Computed values

With r2SCAN+rVV10, we obtain for the reaction phenol → OPh* + H* (by O-H scission) on bare Mo(110) (1.12 nm² cell) (remark: this method missed its lab check on barriers) an E_TS − E_IS, with the adsorbed state as initial state (IS) of 0.36 eV and a ΔE_TS (vs. separated reactants) of -2.64 eV.

Calculations on NiGe2 (space group Cmce) (r2SCAN structure, axes c < b < a) with r2SCAN + Boltzmann transport with a constant mean free path (remark: not checked against measurements) yield an orbital contribution to the transverse MR ratio (3-axis avg., B·λ = 100 T·nm) of 2.3 %, an orbital contribution to the transverse MR ratio (3-axis avg., B·λ = 1000 T·nm) of 55 %, a longitudinal orbital MR ratio [ρ(B) − ρ(0)]/ρ(0) at Bℓ = 100 T nm, three-axis mean of 0.87 % and a longitudinal orbital MR ratio [ρ(B) − ρ(0)]/ρ(0) at Bℓ = 1000 T nm, three-axis mean of 15 %.

Calculations on the reaction C5H13O3Si* + H* → C5H14O3Si at a full inhibitor layer of trimethoxy(propyl)silane (bound by Si(nPr)(OMe)3 + H* → SiC5H13O2* + CH4O; 2.8 per nm²) on a-SiO2 with a surface OH coverage of 4.1 per nm² (1.45 nm² cell) with ωB97M-V//r2SCAN+rVV10 (remark: r2SCAN+rVV10 missed its lab check on layers' densities and losses; a higher saddle may lie on the way; one patch of a glass that a learned potential made; the slab has a lower form) yield a ΔE‡ of 3.73 eV.

Calculations on the reaction Ir(C2H4)2(acac)(g) + 47/2 O3(g) → Ir(s) + 9 CO2(g) + 47/2 O2(g) + 15/2 H2O(g) (acac: acetylacetonate) with ωB97M-V with measured sublimation enthalpies (remark: this method missed its lab check) yield an enthalpy of reaction at 298 K of -96.36 eV.

Calculations on HfCl4 on the bare MgO(100) surface (coverage 0.71 per nm², intact) with RPBE-D3//r2SCAN+rVV10 (remark: not checked against measurements; a bond of the surface opens) yield an adsorption energy (negative if bound) of -2.16 eV.

With RPBE//rev-vdW-DF2, we obtain for C2H2 adsorbed on the W (110) facet (remark: the same calculation in rev-vdW-DF2 missed its lab check) an adsorption energy E_ads (negative = bound) of -3.84 eV and an energy of formation from CH4(g) and H2(g) of 0.69 eV.

With rev-vdW-DF2, we obtain for BCl adsorbed on the Rh (211) facet a net atoms-in-molecules (AIM) charge of the adsorbate of -0.01 e, a work function shift on adsorption at 1 adsorbate per 1.07 nm² of 0.05 eV and a largest harmonic frequency of the adsorbed species of 636 cm⁻¹.

With RPBE//r2SCAN+rVV10, we obtain for the reaction H(g) + SiH3* → SiH2* + H2(g) (abstraction by a radical) at a surface Si atom at a step's edge on H-covered 4H-SiC(000-1) with bilayer steps, apart from the reacting sites (a neighbouring Si bears H, 2.62 nm² cell) (remark: not checked against measurements) a ΔE_rxn from the separated reactants to the separated products of -0.91 eV, a reaction energy to the adsorbed product state, referenced to the separated reactants, before desorption of -0.90 eV and an E_des of the gaseous product of 0.00 eV.

Calculations on LaRhZn (space group Pnma) (r2SCAN structure, axes b < a < c) with LAK + Boltzmann transport with a constant relaxation time (remark: the same calculation in r2SCAN missed its lab check on Hall coefficients for a constant mean free path; a component's sign depends on the scattering that is assumed; so anisotropic that a polycrystal's value can lie far from the mean) yield a low-field Hall coefficient R_0 for H ∥ a at T = 295 K of -7.50 ×10⁻¹⁰ m³/C, an ordinary R_H (B ∥ b, B → 0, 295 K) of -3.86 ×10⁻¹⁰ m³/C, a low-field ordinary Hall coefficient R_H at 295 K for B ∥ c of -0.448 ×10⁻¹⁰ m³/C and a low-field ordinary Hall constant at 295 K, averaged over field directions (positive if hole-like) of -3.94 ×10⁻¹⁰ m³/C.

With r2SCAN + Boltzmann transport with a constant relaxation time, we obtain for Al3Ir (space group P63/mmc) (r2SCAN structure) (remark: this method missed its lab check on Hall coefficients for a constant mean free path; a component's sign depends on the scattering that is assumed) a low-field Hall coefficient R_0 for H ∥ a at T = 295 K of 10.1 ×10⁻¹⁰ m³/C, a low-field ordinary Hall coefficient R_H at 295 K for B ∥ c of 21.9 ×10⁻¹⁰ m³/C and a low-field ordinary Hall constant at 295 K, averaged over field directions (positive if hole-like) of 14.1 ×10⁻¹⁰ m³/C.

With r2SCAN+rVV10, we obtain for free-standing monolayer h-BN with a four-atom hole (one N and its three neighbours) whose 6 rim atoms each carry one H, plus one adsorbed Cu atom (where it lands) (remark: this method missed its lab check) an absolute out-of-plane displacement from the sheet mid-plane of 1.97 angstrom.

With r2SCAN, we obtain for an In atom (bonded to 5 O; 2.56 Å from the defect) at interstitial H (charge +1; as a hydroxyl; nearest metals In at 2.6 Å, In at 2.6 Å, In at 3.0 Å, Ga at 3.0 Å and Zn at 3.3 Å) in a-InGaZnO4 (low density, 4.75 g/cc) (remark: such values missed their lab check, which had only other elements; a learned potential made the glass; the sign means little, as η is near 1) a ¹¹⁵In C_Q of 233 MHz and a quadrupolar asymmetry of 0.96.